crystal & symmetry & theory & calculated E_g [eV] \\
\hline
ZrMoTe₄ & Cm, #8 & HSE06 & 0.00 \\